DFT results

RPBE on rescaled r²SCAN geometries gives an extra O atom in amorphous WSi2 (mean over cells, without zero-point energy) (remark: not checked against measurements; the glass itself settled at a site, which makes this unsure; for H in metallic glasses such barriers are mostly above the measured ones; a learned potential made the glass) an activation energy for diffusion of 2.25 eV.

RPBE on rescaled r²SCAN geometries gives an extra H atom in amorphous Ni50Zr50 (mean over cells, without zero-point energy) (remark: the same calculation in r2SCAN missed its lab check on diffusion barriers; the glass itself settled at a site, which makes this unsure; for H in metallic glasses such barriers are mostly above the measured ones; a learned potential made the glass) an activation energy for diffusion of 0.66 eV.

r²SCAN gives an additional N atom in a-Ti42Si8N50 (in one cell, at the highest saddle of the easiest endless path, with nearby atoms N 1.39, Ti 2.02, Ti 2.02, Ti 2.13, Ti 2.17 Å away, without zero-point energy) (remark: not checked against measurements; the glass itself settled at a site, which makes this unsure; a most stable site has a host atom moved to another place, and a lower one may have been missed; exchange with the host's own atoms wasn't searched, and may be easier; for H in metallic glasses such barriers are mostly above the measured ones; a learned potential made the glass) an activation energy for diffusion of 3.68 eV.

PBEsol on rescaled r²SCAN geometries predicts that an additional C atom in a-W2N (ZPE-uncorrected, 1.92, 1.99 and 2.01 Å from nearby tungsten atoms, at the highest TS of one cell's lowest-barrier percolating path) (remark: not checked against measurements; the glass itself settled at a site, which makes this unsure; for H in metallic glasses such barriers are mostly above the measured ones; a learned potential made the glass) has an activation energy for diffusion of 2.58 eV.

r²SCAN predicts that an additional O atom in a-Ta36Si14N50 (averaged over supercells, no ZPE correction) (remark: not checked against measurements; one hop may have a higher saddle; the chain of hops may not join up in DFT; the glass itself settled at a site, which makes this unsure; a cell of the glass isn't fully settled; leaves out a cell with no converged saddle; for H in metallic glasses such barriers are mostly above the measured ones; a learned potential made the glass) has an activation energy for diffusion of 2.66 eV.

PBEsol on rescaled r²SCAN geometries gives an additional F atom in a-Mo2C (averaged over supercells, no ZPE correction) (remark: not checked against measurements; a most stable site has a host atom moved to another place, and a lower one may have been missed; an unconverged hop may be higher; a site's energy may be too low, if the glass itself settled; for H in metallic glasses such barriers are mostly above the measured ones; a learned potential made the glass) an activation energy for diffusion of 2.12 eV.

RPBE on rescaled r²SCAN geometries predicts that an additional O atom in a-Ta2N (averaged over supercells, no ZPE correction) (remark: not checked against measurements; the glass itself settled at a site, which makes this unsure; a most stable site has a host atom moved to another place, and a lower one may have been missed; for H in metallic glasses such barriers are mostly above the measured ones; a learned potential made the glass) has an activation energy for diffusion of 1.88 eV.

r²SCAN predicts that an additional O atom in a-Ru70Ta30 (in one cell, at the highest saddle of the easiest endless path, with nearby atoms Ru 1.99, Ru 2.03, Ru 2.04, Ta 2.16, Ta 2.65 Å away, without zero-point energy) (remark: not checked against measurements; a most stable site has a host atom moved to another place, and a lower one may have been missed; for H in metallic glasses such barriers are mostly above the measured ones; a learned potential made the glass) has an activation energy for diffusion of 2.18 eV.

RPBE on rescaled r²SCAN geometries gives an additional Cl atom in a-Ti42Si8N50 (averaged over supercells, no ZPE correction) (remark: not checked against measurements; a most stable site has a host atom moved to another place, and a lower one may have been missed; the glass itself settled at a site, which makes this unsure; a site's energy may be too low, if the glass itself settled; the glass itself settled at a saddle, which makes this unsure; for H in metallic glasses such barriers are mostly above the measured ones; a learned potential made the glass) an activation energy for diffusion of 3.38 eV.

PBEsol on rescaled r²SCAN geometries gives an additional Cl atom in a-WN (in one cell, at the highest saddle of the easiest endless path, with nearby atoms W 2.18, N 2.28, W 2.41, W 2.68 Å away, without zero-point energy) (remark: not checked against measurements; a most stable site has a host atom moved to another place, and a lower one may have been missed; for H in metallic glasses such barriers are mostly above the measured ones; a learned potential made the glass) an activation energy for diffusion of 4.68 eV.

RPBE on rescaled r²SCAN geometries predicts that an additional F atom in a-TiSi (averaged over supercells, no ZPE correction) (remark: not checked against measurements; a site's energy may be too low, if the glass itself settled; a most stable site has a host atom moved to another place, and a lower one may have been missed; a saddle's energy may be too low, if the glass itself settled; for H in metallic glasses such barriers are mostly above the measured ones; a learned potential made the glass) has an activation energy for diffusion of 1.67 eV.

PBEsol on rescaled r²SCAN geometries predicts that an additional F atom in a-Ti35Si22N43 (averaged over supercells, no ZPE correction) (remark: not checked against measurements; the glass itself settled at a site, which makes this unsure; for H in metallic glasses such barriers are mostly above the measured ones; a learned potential made the glass) has an activation energy for diffusion of 2.45 eV.

r²SCAN predicts that an additional N atom in a-TiSi (in one cell, at the highest saddle of the easiest endless path, with nearby atoms Ti 1.93, Si 1.95, Si 2.01, Ti 2.02, Ti 2.04 Å away, without zero-point energy) (remark: not checked against measurements; a site's energy may be too low, if the glass itself settled; for H in metallic glasses such barriers are mostly above the measured ones; a learned potential made the glass) has an activation energy for diffusion of 2.11 eV.

r²SCAN predicts that an additional Cl atom in a-Ta4N5 (averaged over supercells, no ZPE correction) (remark: not checked against measurements; a most stable site has a host atom moved to another place, and a lower one may have been missed; the glass itself settled at a site, which makes this unsure; an unconverged hop may be higher; leaves out a cell with no converged saddle; for H in metallic glasses such barriers are mostly above the measured ones; a learned potential made the glass) has an activation energy for diffusion of 3.63 eV.

r²SCAN gives an additional F atom in a-Ti37Al27C36 (averaged over supercells, no ZPE correction) (remark: not checked against measurements; a cell of the glass isn't fully settled; the glass itself settled at a site, which makes this unsure; a site's energy may be too low, if the glass itself settled; a most stable site has a host atom moved to another place, and a lower one may have been missed; for H in metallic glasses such barriers are mostly above the measured ones; a learned potential made the glass) an activation energy for diffusion of 1.61 eV.

RPBE on rescaled r²SCAN geometries predicts that an additional F atom in a-MoN (in one cell, at the highest saddle of the easiest endless path, with nearby atoms Mo 2.06, Mo 2.07, Mo 2.14, N 2.21, N 2.23, N 2.33, Mo 2.51 Å away, without zero-point energy) (remark: not checked against measurements; a most stable site has a host atom moved to another place, and a lower one may have been missed; for H in metallic glasses such barriers are mostly above the measured ones; a learned potential made the glass) has an activation energy for diffusion of 3.14 eV.

RPBE on rescaled r²SCAN geometries gives an additional C atom in a-Ti42Si8N50 (averaged over supercells, no ZPE correction) (remark: not checked against measurements; the glass itself settled at a saddle, which makes this unsure; a site's energy may be too low, if the glass itself settled; for H in metallic glasses such barriers are mostly above the measured ones; a learned potential made the glass) an activation energy for diffusion of 3.25 eV.

RPBE on rescaled r²SCAN geometries predicts that an additional Cl atom in a-TaN (averaged over supercells, no ZPE correction) (remark: not checked against measurements; an unconverged hop may be higher; a most stable site has a host atom moved to another place, and a lower one may have been missed; the glass itself settled at a site, which makes this unsure; the glass itself settled at a saddle, which makes this unsure; leaves out a cell with no converged saddle; for H in metallic glasses such barriers are mostly above the measured ones; a learned potential made the glass) has an activation energy for diffusion of 4.28 eV.

PBEsol on rescaled r²SCAN geometries predicts that an additional F atom in a-W2N (in one cell, at the highest saddle of the easiest endless path, with nearby atoms W 2.07, N 2.24, N 2.27, N 2.35, W 2.49 Å away, without zero-point energy) (remark: not checked against measurements; the glass itself settled at a site, which makes this unsure; a most stable site has a host atom moved to another place, and a lower one may have been missed; for H in metallic glasses such barriers are mostly above the measured ones; a learned potential made the glass) has an activation energy for diffusion of 3.25 eV.

PBEsol on rescaled r²SCAN geometries gives an additional Cl atom in a-Ti35Si22N43 (in one cell, at the highest saddle of the easiest endless path, with nearby atoms Ti 2.37, Ti 2.38, N 2.42, N 2.42, Ti 2.44, N 2.49, Ti 2.55 Å away, without zero-point energy) (remark: not checked against measurements; a most stable site has a host atom moved to another place, and a lower one may have been missed; for H in metallic glasses such barriers are mostly above the measured ones; a learned potential made the glass) an activation energy for diffusion of 3.27 eV.

RPBE on rescaled r²SCAN geometries predicts that an additional Cl atom in a-Ta2N (in one cell, at the highest saddle of the easiest endless path, with nearby atoms Ta 2.34, Ta 2.38, Ta 2.46, Ta 2.48, Ta 2.57, N 2.68, Ta 2.77, Ta 2.89 Å away, without zero-point energy) (remark: not checked against measurements; a most stable site has a host atom moved to another place, and a lower one may have been missed; for H in metallic glasses such barriers are mostly above the measured ones; a learned potential made the glass) has an activation energy for diffusion of 3.48 eV.

r²SCAN gives an additional C atom in a-Ta36Si14N50 (in one cell, at the highest saddle of the easiest endless path, with nearby atoms N 1.42, Si 1.83, Ta 2.10, Ta 2.11, Ta 2.26 Å away, without zero-point energy) (remark: not checked against measurements; the glass itself settled at a site, which makes this unsure; for H in metallic glasses such barriers are mostly above the measured ones; a learned potential made the glass) an activation energy for diffusion of 2.69 eV.

r²SCAN predicts that an additional C atom in a-TaN (in one cell, at the highest saddle of the easiest endless path, with nearby atoms N 1.87, Ta 2.04, Ta 2.05, Ta 2.20 Å away, without zero-point energy) (remark: not checked against measurements; a most stable site has a host atom moved to another place, and a lower one may have been missed; for H in metallic glasses such barriers are mostly above the measured ones; a learned potential made the glass) has an activation energy for diffusion of 3.87 eV.

r²SCAN gives an extra O atom in amorphous TiSi (mean over cells, without zero-point energy) (remark: not checked against measurements; a site's energy may be too low, if the glass itself settled; a most stable site has a host atom moved to another place, and a lower one may have been missed; for H in metallic glasses such barriers are mostly above the measured ones; a learned potential made the glass) an activation energy for diffusion of 2.04 eV.

PBEsol on rescaled r²SCAN geometries gives an additional Cl atom in a-Ta36Si14N50 (in one cell, at the highest saddle of the easiest endless path, with nearby atoms Ta 2.25, N 2.30, Ta 2.31, Ta 2.45, N 2.53, Ta 2.79 Å away, without zero-point energy) (remark: not checked against measurements; a most stable site has a host atom moved to another place, and a lower one may have been missed; for H in metallic glasses such barriers are mostly above the measured ones; a learned potential made the glass) an activation energy for diffusion of 4.60 eV.

RPBE on rescaled r²SCAN geometries gives an additional H atom in a-W2N (in one cell, at the highest saddle of the easiest endless path, with nearby atoms W 1.88, W 1.91, W 2.01, W 2.36 Å away, without zero-point energy) (remark: not checked against measurements; the glass itself settled at a site, which makes this unsure; for H in metallic glasses such barriers are mostly above the measured ones; a learned potential made the glass) an activation energy for diffusion of 0.74 eV.

r²SCAN gives an additional C atom in a-Ta4N5 (in one cell, at the highest saddle of the easiest endless path, with nearby atoms N 1.44, Ta 2.03, Ta 2.16, Ta 2.26, Ta 2.44 Å away, without zero-point energy) (remark: not checked against measurements; the glass itself settled at a site, which makes this unsure; for H in metallic glasses such barriers are mostly above the measured ones; a learned potential made the glass) an activation energy for diffusion of 2.78 eV.

PBEsol on rescaled r²SCAN geometries gives an additional F atom in a-TiN (averaged over supercells, no ZPE correction) (remark: not checked against measurements; a cell of the glass isn't fully settled; a most stable site has a host atom moved to another place, and a lower one may have been missed; for H in metallic glasses such barriers are mostly above the measured ones; a learned potential made the glass) an activation energy for diffusion of 2.85 eV.